{"compound": "AlZr₃", "space_group": "No. 59", "method": "r2SCAN", "Zr 4d contribution to N(EF) in states per eV per Zr atom": 0.84, "Al 3p contribution to N(EF) in states per eV per Al atom": 0.31}
{"compound": "Ag₃PtHf₂", "space_group": "No. 99", "method": "r2SCAN", "Hf 5d contribution to N(EF) in states per eV per Hf atom": 0.48, "Pt 5d contribution to N(EF) in states per eV per Pt atom": 0.11, "Ag 4d contribution to N(EF) in states per eV per Ag atom": 0.025}
{"compound": "Zn₂Pt₂MgLa", "space_group": "No. 164", "method": "r2SCAN", "La 5d contribution to N(EF) in states per eV per La atom": 0.45, "La 4f contribution to N(EF) in states per eV per La atom": 0.086, "Pt 5d contribution to N(EF) in states per eV per Pt atom": 0.12, "Zn 3d contribution to N(EF) in states per eV per Zn atom": 0.006}
{"compound": "Pt₄Pd₈Ca", "space_group": "No. 139", "method": "r2SCAN", "Ca 3d contribution to N(EF) in states per eV per Ca atom": 0.096, "Pd 4d contribution to N(EF) in states per eV per Pd atom": 1.05, "Pt 5d contribution to N(EF) in states per eV per Pt atom": 1.19}
{"compound": "Y2W4Ni3C3", "space_group": "C2/c", "method": "r2SCAN", "Y 4d contribution to N(EF) in states per eV per Y atom": 0.39, "W 5d contribution to N(EF) in states per eV per W atom": 0.72, "Ni 3d contribution to N(EF) in states per eV per Ni atom": 0.69, "C 2p contribution to N(EF) in states per eV per C atom": 0.12}
{"compound": "IrRhNi₂", "space_group": "No. 25", "method": "r2SCAN", "Ni 3d contribution to N(EF) in states per eV per Ni atom": 1.12, "Rh 4d contribution to N(EF) in states per eV per Rh atom": 1.09, "Ir 5d contribution to N(EF) in states per eV per Ir atom": 1.04}
{"compound": "BiRh₃La", "space_group": "No. 74", "method": "r2SCAN", "La 5d contribution to N(EF) in states per eV per La atom": 0.17, "La 4f contribution to N(EF) in states per eV per La atom": 0.029, "Rh 4d contribution to N(EF) in states per eV per Rh atom": 0.54, "Bi 6s contribution to N(EF) in states per eV per Bi atom": 0.025, "Bi 6p contribution to N(EF) in states per eV per Bi atom": 0.19}
{"compound": "RhAuBi4", "space_group": "C2/c", "method": "r2SCAN+rVV10", "Rh 4d contribution to N(EF) in states per eV per Rh atom": 0.38, "Au 5d contribution to N(EF) in states per eV per Au atom": 0.054, "Bi 6s contribution to N(EF) in states per eV per Bi atom": 0.022, "Bi 6p contribution to N(EF) in states per eV per Bi atom": 0.41}
{"compound": "BaSi", "space_group": "No. 63", "method": "r2SCAN", "Ba 5d contribution to N(EF) in states per eV per Ba atom": 0.51, "Si 3p contribution to N(EF) in states per eV per Si atom": 0.16}
{"compound": "Sc₅SeS₄", "space_group": "No. 166", "method": "r2SCAN", "Sc 3d contribution to N(EF) in states per eV per Sc atom": 1.01, "Se 4p contribution to N(EF) in states per eV per Se atom": 0.077, "S 3p contribution to N(EF) in states per eV per S atom": 0.071}
{"compound": "Ni₂CoAs₄", "space_group": "No. 12", "method": "r2SCAN", "Co 3d contribution to N(EF) in states per eV per Co atom": 0.63, "Ni 3d contribution to N(EF) in states per eV per Ni atom": 0.38, "As 4s contribution to N(EF) in states per eV per As atom": 0.031, "As 4p contribution to N(EF) in states per eV per As atom": 0.29}
{"compound": "SnIn₂BiSe₄", "space_group": "No. 10", "method": "r2SCAN+rVV10", "Bi 6s contribution to N(EF) in states per eV per Bi atom": 0.012, "Bi 6p contribution to N(EF) in states per eV per Bi atom": 0.19, "In 5s contribution to N(EF) in states per eV per In atom": 0.39, "In 5p contribution to N(EF) in states per eV per In atom": 0.081, "Sn 5s contribution to N(EF) in states per eV per Sn atom": 0.10, "Sn 5p contribution to N(EF) in states per eV per Sn atom": 0.33}
{"compound": "BaRh12Si6", "space_group": "R-3m", "method": "r2SCAN", "Ba 5d contribution to N(EF) in states per eV per Ba atom": 0.19, "Rh 4d contribution to N(EF) in states per eV per Rh atom": 0.67, "Si 3p contribution to N(EF) in states per eV per Si atom": 0.099}
{"compound": "Mg₂YLa", "space_group": "No. 225", "method": "r2SCAN", "La 5d contribution to N(EF) in states per eV per La atom": 1.77, "La 4f contribution to N(EF) in states per eV per La atom": 0.17, "Y 4d contribution to N(EF) in states per eV per Y atom": 1.59}
{"compound": "V-phase Al₅Cu₆Mg₂", "method": "r2SCAN", "Cu 3d contribution to N(EF) in states per eV per Cu atom": 0.064, "Al 3p contribution to N(EF) in states per eV per Al atom": 0.29}
{"compound": "ScTi2Ru3", "space_group": "P4/mmm", "method": "r2SCAN", "Sc 3d contribution to N(EF) in states per eV per Sc atom": 0.27, "Ti 3d contribution to N(EF) in states per eV per Ti atom": 0.26, "Ru 4d contribution to N(EF) in states per eV per Ru atom": 0.15}
{"compound": "InTi₃N", "space_group": "No. 65", "method": "r2SCAN", "Ti 3d contribution to N(EF) in states per eV per Ti atom": 0.96, "In 5s contribution to N(EF) in states per eV per In atom": 0.022, "In 5p contribution to N(EF) in states per eV per In atom": 0.21, "N 2p contribution to N(EF) in states per eV per N atom": 0.040}
{"compound": "MnNb₃", "space_group": "No. 71", "method": "r2SCAN", "Nb 4d contribution to N(EF) in states per eV per Nb atom": 0.79, "Mn 3d contribution to N(EF) in states per eV per Mn atom": 0.73}
{"compound": "CaRh3ZnSi", "space_group": "P-6m2", "method": "r2SCAN", "Ca 3d contribution to N(EF) in states per eV per Ca atom": 0.17, "Rh 4d contribution to N(EF) in states per eV per Rh atom": 0.49, "Zn 3d contribution to N(EF) in states per eV per Zn atom": 0.017, "Si 3p contribution to N(EF) in states per eV per Si atom": 0.29}
{"compound": "Pd₂Sr₃Ba", "space_group": "No. 12", "method": "r2SCAN+rVV10", "Ba 5d contribution to N(EF) in states per eV per Ba atom": 0.49, "Sr 4d contribution to N(EF) in states per eV per Sr atom": 0.42, "Pd 4d contribution to N(EF) in states per eV per Pd atom": 0.063}
{"compound": "Al₆Pd", "space_group": "No. 63", "method": "r2SCAN", "Pd 4d contribution to N(EF) in states per eV per Pd atom": 0.21, "Al 3p contribution to N(EF) in states per eV per Al atom": 0.24}
{"compound": "CoPd3Te8", "space_group": "C2/m", "method": "r2SCAN+rVV10", "Co 3d contribution to N(EF) in states per eV per Co atom": 0.43, "Pd 4d contribution to N(EF) in states per eV per Pd atom": 0.23, "Te 5s contribution to N(EF) in states per eV per Te atom": 0.025, "Te 5p contribution to N(EF) in states per eV per Te atom": 0.34}
{"compound": "Rh2In5", "space_group": "C2/m", "method": "r2SCAN", "Rh 4d contribution to N(EF) in states per eV per Rh atom": 0.32, "In 5s contribution to N(EF) in states per eV per In atom": 0.046, "In 5p contribution to N(EF) in states per eV per In atom": 0.20}
{"compound": "La4Zn3Sn", "space_group": "R-3m", "method": "r2SCAN", "La 5d contribution to N(EF) in states per eV per La atom": 1.53, "La 4f contribution to N(EF) in states per eV per La atom": 0.14, "Zn 3d contribution to N(EF) in states per eV per Zn atom": 0.017, "Sn 5s contribution to N(EF) in states per eV per Sn atom": 0.038, "Sn 5p contribution to N(EF) in states per eV per Sn atom": 0.35}